| Crystal | Case | Theory | Remark | Result |
|---|---|---|---|---|
| amorphous InGaZnO₄ with 6.9 OH/nm² | band of the bend of OH bonded to Ga (mixed with the bend of OH bonded to two Zn; one mode per cell) at the reacting site before the step O-AlCl2* + H2O → O-AlCl(OH)* + HCl (earlier: AlCl3 monomer binds at O-H and loses Cl as HCl), 1.2 nm² surface cell | PBEsol | not checked against measurements; one small patch, and a learned potential made the glass; rough, from few k-points | per-cell infrared absorption intensity summed over x and y in the surface plane 7.8 km/mol |
| amorphous SiO₂ with 4.1 OH/nm² | band of the O-H stretch of weakly hydrogen-bonded OH bonded to Si (one mode per cell) at the reacting site before the step O-H* + O-HfI3* → (O)2HfI2* + HI (earlier: HfI4 binds at O-H and loses I as HI), 1.5 nm² surface cell | PBEsol | not checked against measurements; one small patch, and a learned potential made the glass; rough, from few k-points | per-cell infrared absorption intensity summed over x and y in the surface plane 710 km/mol |
| H-passivated Si(100)-2×1 surface made up of H–Si–Si–H dimers | band of the symmetric N-C stretch of CH2 bonded to C and N (mixed with the antisymmetric Hf-N stretch of N bonded to two C and Hf; skeletal bend at N bonded to two C and Hf; the lower in wavenumber of 2 such; one mode per cell) at the reacting site after the step Si-H* + Hf(NEt2)4 → Si-Hf(NEt2)3* + HNEt2, 1.2 nm² surface cell | rev-vdW-DF2 | not checked against measurements; the product may have lower forms | infrared intensity I_⊥ (per cell, field perpendicular to the surface plane) 1.3 km/mol |
| β-phase Si₃N₄ (0001) surface with areal densities of 6.0 NH₂/nm² and 6.0 NH/nm² | band of the bend of NH bonded to two Si (the lower in wavenumber of 2 such; one mode per cell) at the reacting site before the step N-HfCl(NH2)2* + NH3 → N-Hf(NH2)3* + HCl (earlier: HfCl4 binds at N-H and loses Cl as HCl, then NH3 replaces the grafted group's Cl with NH2, releasing HCl (twice)), 1.5 nm² surface cell | PBEsol | not checked against measurements; less sure, as it couples to atoms that were held | infrared intensity I_⊥ (per cell, field perpendicular to the surface plane) 3.6 km/mol |
| bare Cu(110) | band of the skeletal bend at N bonded to two C and two Cu (mixed with the symmetric Cu-N stretch of N bonded to two C and two Cu; rock of CH3 bonded to N; one mode per cell) at the reacting site after the step SiMe3(NMe2) → SiMe3* + NMe2*, 1.1 nm² cell | r2SCAN+rVV10 | not checked against measurements; the product may have lower forms | infrared intensity I_⊥ (per cell, field perpendicular to the surface plane) 0.5 km/mol |
| Ru(0001) with no preadsorbed species | band of the antisymmetric deformation of CH3 bonded to Al (2 modes per cell) at the reacting site after the step AlMe2(OiPr) → AlMe(OiPr)* + Me*, 1.0 nm² surface cell | rev-vdW-DF2 | not checked against measurements; the product may have lower forms | infrared intensity I_⊥ (per cell, field perpendicular to the surface plane) 0.0 km/mol |
| fully passivated Ge(100)-2×1 with one SH on each dimer atom along one side of the row and one H on each along the other | band of the bend of SH bonded to Ge (2 modes per cell) at the reacting site after the step S-H* + Hf(NMe2)4 → S-Hf(NMe2)3* + HNMe2, 1.3 nm² surface cell | PBEsol | not checked against measurements; the product may have lower forms | infrared intensity I_⊥ (per cell, field perpendicular to the surface plane) 0.1 km/mol |